Q: What does HSE06+BSE give for AlGaN2 in P3m1 (superlattice with a 3 + 3 repeat)?
A: The refractive index at λ = 589 nm from the Bethe–Salpeter equation is 2.266.

Q: What does DFT (PBEsol) give for IrRu in C2/m?
A: The electronic DOS in a window of about ±0.4 eV centered on the Fermi energy is 0.938 states/eV per atom, the frequency of the highest optical mode at Γ in the computed cell is 243.3 1/cm and the ΔH_mix from the P63/mmc end members Ru and Ir is -79.77 meV/atom.

Q: What does AM05 give for Rh2FeAl in P4/mmm?
A: The magnetic moment per atom is 1.0 Bohr magnetons per atom.

Q: What does DFT-LDA give for Hf2Mn3Ga in R-3m ((0001) biaxial strain, ε = -0.5%)?
A: The calculated band-gap energy is 0.0 eV.